Simulation summary

Within r2SCAN meta-GGA, Ba3Sc2WO9 in P-3m1 is found to have a rms displacement at 298 K (Ba, c) of 0.078 Å, a rms displacement at 298 K (Ba, perpendicular to c) of 0.079 Å, a rms displacement at 298 K (Sc, c) of 0.061 Å, a rms displacement at 298 K (Sc, perpendicular to c) of 0.062 Å, a rms displacement at 298 K (W, c) of 0.051 Å and a rms displacement at 298 K (W, perpendicular to c) of 0.052 Å.
orthorhombic Sr5Si2P6 in Pbam was studied in r2SCAN+rVV10, where its vibrational free energy (50 K) equals 37 meV/atom, its vibrational free energy (100 K) equals 34 meV/atom, its vibrational free energy (200 K) equals 18 meV/atom, its vibrational free energy (298 K) equals -8 meV/atom, its vibrational free energy (600 K) equals -131 meV/atom and its vibrational free energy (1000 K) equals -352 meV/atom.
P-type transport in monoclinic ZnNa2GeO4 in Pc was studied in r2SCAN + SOC (remark: The holes are so heavy that they may hop rather than move in bands, which the calculation assumes), where its Seebeck coefficient at 300 K (doping 1e+18 per cm³) equals 769 μV/K, its Seebeck coefficient at 300 K (doping 1e+19 per cm³) equals 570 μV/K, its Seebeck coefficient at 300 K (doping 1e+20 per cm³) equals 373 μV/K and its Seebeck coefficient at 300 K (doping 1e+21 per cm³) equals 181 μV/K.
Within r2SCAN+rVV10, hexagonal Ba4OBr6 in P63mc (for T = 300 K) is found to have a lattice thermal conductivity within one 100 nm grain (a) of 0.61 W/(m K), a lattice thermal conductivity within one 100 nm grain (b) of 0.61 W/(m K) and a lattice thermal conductivity within one 100 nm grain (c) of 0.57 W/(m K).